Task: estimate the r2SCAN with HSE06's opening result for an a-SiO2/largely crystalline HfO2 stack with a dipole layer of 75% Ge/25% Ta oxide (remark: a learned potential made the glass).
Answer: calculated band gap of the slab 4.842 eV